{"formula": "BiTaO4", "sg": "No. 15", "xc": "DFT (r2SCAN)", "effective hole mass mh* along the direction of largest mass [m_0]": 2.43, "vertical energy spacing from the valence band edge to the next band below [eV]": 0.74, "smallest vertical gap to the next band up among states near the conduction band edge [eV]": 0.04, "closest approach in energy of the top valence band to the next lower band around the VBM [eV]": 0.53, "splitting between the spin-up and spin-down conduction band minima [eV]": 0.00, "magnitude of the exchange splitting of the valence band edge [eV]": 0.00}
{"formula": "NbSi2P4H", "sg": "No. 194", "xc": "r²SCAN+rVV10", "lowest zone-centre optical mode frequency [cm^-1]": 20, "maximum phonon frequency ω_max at Γ (with NAC) [cm^-1]": 1097}
{"formula": "Na2CuSbS4", "sg": "No. 121", "xc": "r²SCAN, of the electrons alone, at long wavelengths", "refraction index": 2.652, "Δn": 0.663}
{"formula": "TlP2ON3", "sg": "No. 46", "xc": "hybrid DFT (HSE06)", "calculated lowest direct bandgap [eV]": 4.51}
{"formula": "LaGe3", "sg": "No. 166", "xc": "DFT (PBEsol)", "mean atomic volume [Å^3/atom]": 21.0}
{"formula": "InTiTaO6", "sg": "No. 102", "xc": "DFT (r2SCAN)", "electronic dielectric constant": 5.43, "lowest zone-centre optical mode frequency [cm^-1]": -12, "maximum phonon frequency ω_max at Γ (with NAC) [cm^-1]": 836}
{"formula": "olivine-type LiMgAsO4", "xc": "hybrid DFT (HSE06)", "remark": "without LO-TO splitting", "highest phonon wavenumber at q = 0 (without LO–TO splitting) [cm^-1]": 923}
{"formula": "PrRhSn", "sg": "No. 189", "xc": "r²SCAN+rVV10", "density [g/cc]": 9.01, "energy above the convex hull of competing phases [meV/atom]": -68, "N(EF) [per eV per atom]": 0.77}
{"formula": "Rb2PbGeBr6", "sg": "No. 7", "xc": "hybrid DFT (HSE06)", "calculated Eg [eV]": 2.86}
{"formula": "NaSr3Bi4I2", "sg": "No. 139", "xc": "rev-vdW-DF2", "calculated Eg [eV]": 0.00}
{"formula": "LiBi2", "sg": "No. 225", "xc": "DFT (PBEsol)", "lowest principal resistivity ρ_min at room temperature (phonon scattering only) [μΩ cm]": 14.81, "resistivity anisotropy ρ_max/ρ_min": 1.00, "ρ(300 K) for 8 nm × 8 nm wire [μΩ cm]": 19.8}
{"formula": "CaSb2", "sg": "No. 11", "xc": "r²SCAN+rVV10", "electric field gradient Vzz at the Ca site [10²¹ V/m²]": 0.88, "asymmetry parameter of the electric field gradient at the calcium site": 0.37, "⁴³Ca NQR frequency (±5/2 ↔ ±7/2) [MHz]": 0.18, "CQ(⁴³Ca) [MHz]": 0.87}
{"formula": "AgNbCl6", "sg": "No. 5", "xc": "r²SCAN+rVV10", "net magnetic moment μ [Bohr magnetons per atom]": 0.00}
{"formula": "LiZnSb", "sg": "F-43m", "xc": "DFT (r2SCAN)", "density [g/cc]": 5.05, "crystal binding energy relative to isolated atoms [eV atom⁻¹]": 2.31, "lab value": "LiZnSb (GaGeLi type, P63mc): density 5.222 g/cm³"}
{"formula": "LuCdInSe3", "sg": "No. 63", "xc": "r²SCAN+rVV10 with independent particles and r²SCAN+rVV10's gap", "ion-clamped dielectric constant within the independent-particle approximation (IPA)": 8.96, "spread of the absorption onset energy E_onset between polarisations [eV]": 0.46}
{"formula": "elpasolite Cs2KLuF6", "xc": "hybrid DFT (HSE06)", "calculated Eg [eV]": 8.50}